DFT results

We ran PBEsol+D3 on trigonal tellurium ((10-10)-plane biaxial strain: +0.5%) and found that its E(ε) − E(0) is 0.333 meV atom⁻¹ and its ⟨σ∥⟩ (tension positive) is 0.296 GPa. When rock-salt tin monotelluride ((001)-plane biaxial strain: +1.5%) is calculated with r²SCAN, the E(ε) − E(0) is 5.496 meV atom⁻¹ and the ⟨σ∥⟩ (tension positive) is 1.760 GPa. When MgZn4O5 in Cm (-3.6% biaxial strain in the (100) plane) is calculated with PBE, the E(ε) − E(0) is 18.86 meV atom⁻¹ and the ⟨σ∥⟩ (tension positive) is -6.611 GPa. When HfRhGe in P-62m, hexagonal ((0001)-plane biaxial strain: +1.5%) is calculated with PET-OMAD-S (machine-learned potential), the E(ε) − E(0) is 4.896 meV atom⁻¹ and the ⟨σ∥⟩ (tension positive) is 3.115 GPa. When titania in Pnma, orthorhombic ((010)-plane biaxial strain: +1%) is calculated with PET-OMAD-S (machine-learned potential), the E(ε) − E(0) is 2.421 meV atom⁻¹ and the ⟨σ∥⟩ (tension positive) is 2.070 GPa. When a nanosheet of InCr3O4Cl4 (under an in-plane biaxial strain of -0.75%) is calculated with PET-OMat-S (machine-learned potential), the E(ε) − E(0) is 1.188 meV atom⁻¹ and the average in-plane stress (tensile positive) is -1.159 N/m. We ran PBEsol on Fe2Co3Ni3 in Pmmm, orthorhombic ((001) biaxial strain, ε∥ = +4.5%, ε⊥ = 0) (remark: doubtful) and found that its E(ε) − E(0) is 57.24 meV atom⁻¹. We ran PET-MAD-S 1.6 (machine-learned potential) on Li3Al2 in R-3m, rhombohedral ((0001)-plane biaxial strain: +2%) and found that its E(ε) − E(0) is 4.989 meV atom⁻¹ and its ⟨σ∥⟩ (tension positive) is 2.340 GPa. We ran PET-OMAD-S (machine-learned potential) on Ti4MoN5 in R-3m, rhombohedral (-3% uniaxial strain parallel to [0001]) and found that its E(ε) − E(0) is 6.284 meV atom⁻¹ and its σ (uniaxial, tension positive) is -7.068 GPa. We ran PBEsol on LN in Pna21, orthorhombic ((001)-plane biaxial strain: -1.2%) and found that its E(ε) − E(0) is 2.738 meV atom⁻¹ and its ⟨σ∥⟩ (tension positive) is -3.035 GPa. We ran r²SCAN on Li2MgZrO4 in I-4m2, tetragonal (+1.6% [001] uniaxial strain, lateral dimensions fixed) and found that its E(ε) − E(0) is 0.906 meV atom⁻¹ and its σ (uniaxial, tension positive) is 1.780 GPa. When GaBP2 in R3m (-4.5% biaxial strain in the (0001) plane) is calculated with r²SCAN, the E(ε) − E(0) is 56.34 meV atom⁻¹ and the ⟨σ∥⟩ (tension positive) is -13.36 GPa. We ran GFN1-xTB (tight binding) on InGaPAs in P3m1, trigonal ((0001)-plane biaxial strain: -2.4%) and found that its E(ε) − E(0) is 11.29 meV atom⁻¹ and its ⟨σ∥⟩ (tension positive) is -3.180 GPa. We ran PBEsol on Li2TaNbO6 in C2, monoclinic ((100)-plane biaxial strain: +0.5%) and found that its E(ε) − E(0) is 0.067 meV atom⁻¹ and its ⟨σ∥⟩ (tension positive) is 0.674 GPa. When GeSi2N4 in Imma, orthorhombic ((001)-plane biaxial strain: -0.8%) is calculated with PBE, the E(ε) − E(0) is 1.868 meV atom⁻¹ and the ⟨σ∥⟩ (tension positive) is -4.187 GPa. When KSbSe2 in P2/c, monoclinic ((100)-plane biaxial strain: -3%) is calculated with PET-MAD-S 1.6 (machine-learned potential), the E(ε) − E(0) is 4.974 meV atom⁻¹ and the ⟨σ∥⟩ (tension positive) is -0.830 GPa. We ran GFN1-xTB (tight binding) on Ga6AlN7 in C2/m (-0.5% biaxial strain in the (100) plane) (remark: doubtful: it relaxed to a cell whose proportions differ from the given one's by over 8%) and found that its E(ε) − E(0) is 0.330 meV atom⁻¹ and its ⟨σ∥⟩ (tension positive) is -0.971 GPa. We ran PET-OMAD-S (machine-learned potential) on Pt2Pd2GeSi3 in Pm, monoclinic ((001)-plane biaxial strain: -2%) and found that its E(ε) − E(0) is 8.468 meV atom⁻¹ and its ⟨σ∥⟩ (tension positive) is -4.472 GPa. We ran PET-OMat-S (machine-learned potential) on In7Ga in Cmmm (+1.5% uniaxial strain along [100]) and found that its E(ε) − E(0) is -0.204 meV atom⁻¹ and its σ (uniaxial, tension positive) is -0.093 GPa. We ran SevenNet-l3i5 (machine-learned potential) on VMoC in P3m1, trigonal ((11-20) biaxial strain, ε∥ = +1%, ε⊥ = 0) and found that its E(ε) − E(0) is 3.468 meV atom⁻¹ and its ⟨σ∥⟩ (tension positive) is 4.593 GPa. When Sc2PbZrO6 in Pmn21 (+1.5% uniaxial strain along [100]) is calculated with MACE-MPA-0 (machine-learned potential), the E(ε) − E(0) is 1.359 meV atom⁻¹ and the σ (uniaxial, tension positive) is 2.221 GPa. We ran PET-OMAD-S+D3(BJ) (machine-learned potential) on tantalum(V) oxide in Pmm2, orthorhombic ((100)-plane biaxial strain: +2%) and found that its E(ε) − E(0) is 15.26 meV atom⁻¹ and its ⟨σ∥⟩ (tension positive) is 9.423 GPa. When ScSbO4 in Cmmm, orthorhombic ([001]–[010] shear strain: +1.8%) is calculated with PBE, the E(ε) − E(0) is 0.898 meV atom⁻¹ and the shear stress τ is 1.309 GPa. We ran PET-OMAD-S (machine-learned potential) on zirconium titanate in I-4m2, tetragonal (+1.2% uniaxial strain parallel to [110]) and found that its E(ε) − E(0) is 0.747 meV atom⁻¹ and its σ (uniaxial, tension positive) is 1.562 GPa.